[HSE06+D3] HfNI (Pmmn): computed least direct gap = 2.62 eV, density = 7.73 g/cm³, energy above competing phases = -104 meV/atom
[hybrid DFT (HSE06)] Si2OBr6 (R-3): computed least direct gap = 5.46 eV
[DFT (r2SCAN)] CsLi(N3)(OH) (Pnma): computed least direct gap = 4.60 eV
[hybrid DFT (HSE06)] Ba3Bi2ZrO9 (P3c1): computed least direct gap = 1.48 eV, computed band gap with spin-orbit coupling = 1.29 eV
[hybrid DFT (HSE06)] HgCl·H2O (C2): computed least direct gap = 4.10 eV
[hybrid DFT (HSE06)] Sr3Ge2O4Te3 (R3m): computed least direct gap = 2.31 eV, computed band gap with spin-orbit coupling = 2.25 eV
[hybrid DFT (HSE06)] B2 TlCl: computed least direct gap = 2.73 eV; vs measured: smallest direct gap = 3.41 eV (CsCl structure, 4.2 K, X6+ to X6-)
[DFT (r2SCAN)] TlBaLaF6 (P-6): computed least direct gap = 4.42 eV
[hybrid DFT (HSE06)] Sb2OF4 (Imm2): computed least direct gap = 5.62 eV
[hybrid DFT (HSE06)] ordered TlI0.25Cl0.75 (Im-3m): computed least direct gap = 2.25 eV
[r²SCAN+rVV10] BaCdTe2 (I4/mcm): computed least direct gap = 1.56 eV
[hybrid DFT (HSE06)] RbAu3Te2 (P-3m1): computed least direct gap = 2.52 eV
[HSE06+D3] Y2CBr2 (P-3m1): computed least direct gap = 1.61 eV, density = 5.10 g/cm³
[hybrid DFT (HSE06)] Na2TiS3 (C2/m): computed least direct gap = 2.25 eV
[hybrid DFT (HSE06)] SbF4 (Cm): computed least direct gap = 4.46 eV
[hybrid DFT (HSE06)] kalsilite KAlSiO4 (P31c): computed least direct gap = 6.34 eV
[hybrid DFT (HSE06)] Cs3BN2 (P21/c): computed least direct gap = 2.78 eV
[hybrid DFT (HSE06)] ordered GaSn0.5Si0.5S3 (P1): computed least direct gap = 3.35 eV
[hybrid DFT (HSE06)] Ba2ZnWO6 (Fm-3m): computed least direct gap = 4.64 eV, density = 7.68 g/cm³, energy above competing phases = -4 meV/atom
[hybrid DFT (HSE06)] Na6MgCH4Cl8 (F-43m): computed least direct gap = 6.40 eV
[r²SCAN+rVV10] Cs2ZrSnTe4 (P2/c): computed least direct gap = 1.02 eV
[hybrid DFT (HSE06)] BiCdO2Br (Cmcm): computed least direct gap = 3.14 eV
[hybrid DFT (HSE06)] LiInBr4 (I-4): computed least direct gap = 4.08 eV
[hybrid DFT (HSE06)] PbAlI5 (P4/n): computed least direct gap = 2.77 eV